DFT results

the reaction N2H4* → 2 NH2* on Mo(321) precovered with 1.2 C6H6 per nm², 1.67 nm² cell by r2SCAN+rVV10//rev-vdW-DF2 (remark: the same calculation in rev-vdW-DF2 missed its lab check on clean surfaces' barriers; no saddle was found on the path; the clean surface's cell may differ in width) => energy of the proposed path's top less that on the clean surface, both relative to the gas 0.05 eV
surface dissociation step H2(ad) → 2 H(ad) on iridium(111) with a pre-existing chlorine coverage of 7.8 atoms per nm², 1.03 nm² surface supercell by rev-vdW-DF2 (remark: this method missed its lab check on clean surfaces' barriers; the search may have missed a lower arrangement of the layer; no saddle was found on the path; it binds differently on the clean surface; the clean surface's value is doubtful) => energy of the proposed path's top less that on the clean surface, both relative to the gas -0.07 eV
the reaction AlH3(N(CH3)3)* → AlH2(N(CH3)3)* + H* on Al-terminated γ-TiAl(110) precovered with 6.6 I per nm², 1.37 nm² cell by optB88-vdW//rev-vdW-DF2 (remark: the same calculation in rev-vdW-DF2 missed its lab check on clean surfaces' barriers; the surface itself rearranges; the layer rearranges into a higher form than its reference, and a lower one may exist; may include a further rebuilding of the surface; no saddle was found on the path; it binds differently on the clean surface; the top lies below the separated reactants or products) => energy of the proposed path's top less that on the clean surface, both relative to the gas 0.73 eV